Computed values

α-aluminium oxide, Mg_Al-Mg_Al pair, charge -1, spin 1/2, about C1 symmetry, nucleus: Mg with 6 O at 1.91 to 2.29 Å, part of the defect, 2.29 Å from the atom with the most spin by DD-PBE0 on HSE06 geometries => quadrupole coupling eQVzz/h of ²⁵Mg 9.26 MHz, net spin on the atom (in its Voronoi cell) 0.004 electrons
cubic Zr₃Al in Pm3̄m, no. 221, antisite mixing between the sublattices, long-range order parameter 0.00, where 1 is ordered and 0 random, atoms at rest, averaged over directions by PBEsol + Kubo-Greenwood (remark: not checked against measurements; a cell changed shape, which a film might not allow) => residual resistivity 113 μΩ cm
hydroxyl-terminated MgO(111) slab (13.1 bridging OH/nm²) that has adsorbed 6.6 HCl/nm², reaction HCl(g) → HCl(surface, split or whole), 0.92 nm² cell by r2SCAN+rVV10 (remark: not checked against measurements; a rebuilt layer, which a real surface needn't reach) => mean reaction energy (from zero up to this coverage) -0.86 eV, mean reaction energy (from 4.4 per nm² up to this coverage) -0.87 eV
rearranged form of amorphous SiO2 with F, one impact of a neutral 5 eV Cl atom, incident along the normal, on a line that passes 0.56 Å from F 1.4 Å below the top and 0.92 Å from Si 2.3 Å below the top, slab at 0 K, at the moment of the greatest force on the projectile by r2SCAN molecular dynamics (remark: one trajectory, not a mean; a learned potential made the glass) => force on the projectile 8.1 eV/Å, distance from the projectile to the nearest F atom 1.82 Å, depth of the projectile (below the host's highest atom, negative above it) -0.14 Å
GaAs(110) with 1 ML of OH on Ga and 1 ML of H on As (1 ML = one per top-layer atom of that element), adsorbed product of the step O-H* + InMe3 → O-InMe2* + CH4, coverage 0.74 per nm² by r2SCAN on r2SCAN+rVV10 geometries (remark: the surface is metastable, as it has a lower form; the product may have lower forms) => shift of the vacuum level by the adsorbate (relative to the adsorbate-free surface) -0.09 eV
cubic OsAl in Pm3̄m, no. 221, vacancy-mediated migration of Pd, on Os's site, paired with a vacancy of Os by optB86b-vdW on r2SCAN geometries (remark: not checked against measurements) => solute-vacancy binding energy (positive if they attract) 0.20 eV
O₂Si-back-bonded Si dangling bond near the SiO₂/Si(111) interface, 1.4 Å into the amorphous SiO2 from interface 1, total charge 0, reaction: Si-H → H in one of that atom's back bonds by r2SCAN + transition-state theory with a kT/h prefactor (remark: one path at one site in one model; the same calculation in HSE06 missed its lab check) => log10 of the zero-point-corrected forward rate per second (at 125 °C) -19.6, log10 of the zero-point-corrected forward rate per second (at 400 °C) -6.1, log10 of the zero-point-corrected reverse rate per second (at 125 °C) 5.0, log10 of the zero-point-corrected reverse rate per second (at 400 °C) 8.5
GaSb:Cd (F-43m, N_Cd = 5.5×10²⁰ cm⁻³, 3.12% of Ga sites), periodic array of neutral dopants, at the undoped r2SCAN+rVV10 lattice, no spin-orbit coupling by TASK on r2SCAN geometries (remark: not checked against measurements) => dopant scattering potential for holes (rms matrix element times cell volume, between states 0.52 Å⁻¹ apart and 0.30 eV from the band edge) 87 eV Å³
clean germanium (111) surface with a 2×2 array of adatoms, reaction Si3H8(g) → Si2H5* + SiH3* (dissociative adsorption; Si2H5 goes to the Ge rest atom and SiH3 to the Ge adatom) at an adatom and the nearest rest atom (bare Ge and bare Ge), 1.66 nm² cell by transition-state theory on HSE06-D3(BJ)//r2SCAN+rVV10 (remark: r2SCAN+rVV10 missed its lab check on barriers) => log10 of the rate of crossing the barrier in s⁻¹ (from the gas at 1 Torr, per free site, 300 °C) 0.0, log10 of the rate of crossing the barrier in s⁻¹ (from the gas at 1 Torr, per free site, 400 °C) 0.1, log10 of the rate of crossing the barrier in s⁻¹ (from the gas at 1 Torr, per free site, 500 °C) 0.2, log10 of the rate constant of crossing the barrier in s⁻¹ (from the adsorbed state, 300 °C) 5.3, log10 of the rate constant of crossing the barrier in s⁻¹ (from the adsorbed state, 400 °C) 6.3, log10 of the rate constant of crossing the barrier in s⁻¹ (from the adsorbed state, 500 °C) 7.0
wurtzite gallium(III) nitride, Os_Ga, charge +2, spin 1/2, about Cs symmetry, nucleus: N with 1 Os at 1.96 Å and 3 Ga at 2.01 to 2.03 Å, 1.96 Å from the atom with the most spin by r2SCAN on HSE06 geometries (remark: in a test radical the isotropic part was over 25% off the all-electron value) => isotropic ¹⁴N hyperfine coupling a 3.31 MHz, axial ¹⁴N hyperfine coupling b (A∥ = a + 2b) 3.55 MHz
single Mg adatom at a triangular-microfacet step edge (B step) on the (111) face of Cu by r2SCAN+rVV10 (remark: this method missed its lab check on metal adatoms) => adsorption energy at the step's foot, from the free atom (negative if bound) -2.641 eV
rhombohedral Bi2Se3 in R-3m, Sn on Se's site, on the 6c site with 3 Bi neighbours at a mean 2.85 Å by r2SCAN+rVV10 (remark: this charge state isn't settled) => local moment on the Sn atom (charge +3, in its PAW sphere) 0.08 μB, local moment on the Sn atom (charge -1, in its PAW sphere) 0.16 μB
a-In–Ga–Zn–O with cation ratio In:Ga:Zn = 3:2:1, O atom (neighbours In at 2.07 Å (which has 6 O), In at 2.16 Å (6 O), In at 2.18 Å (6 O); 2.43 Å from the defect) at an O vacancy holding one H (charge -1; as H on metal; the missing O was bonded to 2 In and 1 Ga; nearest metals Ga at 1.7 Å, In at 1.8 Å, In at 2.2 Å, Ga at 3.1 Å and Ga at 3.4 Å) by r²SCAN (remark: such values missed their lab check; a learned potential made the glass; it may ionize in a larger cell; metals trap two of the electrons, and in HSE06 such forms are almost never as stable as charge +1) => quadrupole coupling C_Q of ¹⁷O 4.84 MHz, field-gradient asymmetry η 0.11
gaseous InHEt, name: ethylhydridoindium by binary-encounter-Bethe (BEB) theory on G0W0 levels//ωB97X-D3(BJ) (remark: not checked against measurements) => electron-impact ionization rate coefficient (Maxwellian electrons, kT = 2 eV) 7.9e-16 m³/s, electron-impact ionization rate coefficient (Maxwellian electrons, kT = 3 eV) 4.3e-15 m³/s, electron-impact ionization rate coefficient (Maxwellian electrons, kT = 5 eV) 2.1e-14 m³/s, electron-impact ionization rate coefficient (Maxwellian electrons, kT = 10 eV) 9.2e-14 m³/s
tetragonal titania (TiO₂) in I4₁/amd, no. 141, anatase structure, in shear on (001) along [010], other stresses relaxed by r²SCAN (remark: past the first instability in r2SCAN) => stiffness of the softest long-wavelength acoustic wave (at 21% shear strain) -11.0 GPa, stiffness of the softest long-wavelength acoustic wave (at 24.5% shear strain) -108.3 GPa
clean Si(100)-p(2×2) with buckled dimers, C atom (bonded to 3 C and N; C-C 1.52 to 1.53 Å, C-N 1.55 Å) of intact adsorbed SiH2(NHtBu)2, coverage 0.42 per nm² by r2SCAN ΔSCF on r2SCAN+rVV10 geometries (remark: its lab check passed, but had no case like this; at best metastable, as a reacted form is lower) => core-level C 1s binding energy (from the vacuum level of the adsorbate-free surface, calibrated to one measured line) 291.60 eV